Computed values

With HSE06 hybrid DFT, we obtain for rhombohedral ordered Mg$_{0.5}$Cd$_{0.5}$Te (space group R3m) a theoretical band-gap energy of 2.22 eV.